Simulation summary

[HSE06 hybrid DFT] Sr₂CN₂H₂ (P3̄m1, No. 164): density ρ = 3.032 g/cm³, mean nearest-neighbour (NN) spacing = 1.956 angstrom, lattice parameter along the a axis = 4.055 angstrom, cell parameter along the c axis = 8.356 angstrom, average distance from the H site to its 10 nearest neighbors = 2.808 angstrom
[r2SCAN meta-GGA] BaVNiAs₂ (I4̄m2, No. 119), parallel magnetic moments: electronic DOS in a window of about ±0.4 eV centered on the Fermi energy = 0.477 states/eV per atom, near-E_F spin polarization = 39.52 %, maximum local spin moment = 1.561 μB
[rVV10] C₆H₁₄N₄O₆ (P2₁/c, No. 14), biaxially strained by +4.5% in the (100) plane: computed band gap = 2.92 eV
[optB86b-vdW] C16Cl8N2 (P-1): effective mass of electrons = 3.72 m0
[PET-OMAD-S (machine-learned potential)] CaZnV₂O₇ (C2, No. 5) (remark: without LO-TO splitting): highest phonon wavenumber at q = 0 (without LO–TO splitting) = 890 cm⁻¹
[DFT (PBEsol)] SrLi₂Au₂Al₂ (R3̄m, No. 166): lowest zone-center optical phonon frequency (negative if imaginary) = 31.76 cm⁻¹
[HSE06 hybrid DFT] Pd5SnP (P4/mmm): computed band gap = 0.00 eV
[DFT (PBEsol)] Rb2NbBr2I4 (C2/m), +0.5% uniaxial strain along [100]: atomic volume = 36.8 Å³ per atom
[r2SCAN meta-GGA] Sr4PdCuZn2 (P-6): density ρ = 4.081 g/cm³, mean nearest-neighbour (NN) spacing = 2.879 angstrom, lattice parameter along the a axis = 7.574 angstrom, cell parameter along the c axis = 16.00 angstrom
[SCAN] WSiC₂ (P6₃mc, No. 186): electronic DOS in a window of about ±0.2 eV centered on the Fermi energy = 0.418 states/eV per atom
[HSE06+D3] C₂₂H₂₄S₂ (P1̄, No. 2): lattice parameter along the a axis = 4.530 angstrom, b-axis length = 7.632 angstrom, cell parameter along the c axis = 13.24 angstrom, density ρ = 1.302 g/cm³, mean nearest-neighbour (NN) spacing = 1.166 angstrom, shortest H–neighbor distance in the first coordination shell = 1.083 angstrom
[PET-OMAD-S (machine-learned potential)] Rb₃KSr₂Pb₂ (Pm, No. 6): E_f = -0.05 eV atom⁻¹
[HSE06@PBE] GaAl₃B₂N₆ (P3m1, No. 156), 5 GPa: computed min. direct gap = 5.182 eV
[r2SCAN meta-GGA] ordered Si₀.₅Ge₀.₅O₂ (I4̄, No. 82), +3.6% shear, axes [100] and [001]: energy relative to the unstrained structure = 1.504 meV/atom, τ_shear = 0.839 GPa
[SCAN+rVV10] Zr₄Ir₃RhPt₄Zn₄ (P4̄3m, No. 215): E_f = -0.83 eV atom⁻¹
[rev-vdW-DF2] InGaS3 (Cmc21), +2.4% biaxial strain in the (010) plane: energy relative to the unstrained structure = 9.272 meV/atom, avg. in-plane stress (+ = tension) = 2.767 GPa